1. LaBrI$_2$ (space group P2$_1$/m), neutral vacant La site (Va$_{\mathrm{La}}$), periodic cell with 32 atoms: r2SCAN meta-GGA average displacement of first-nearest-neighbor atoms away from the defect site 0.021 Å, largest atomic shift in the host crystal 0.270 Å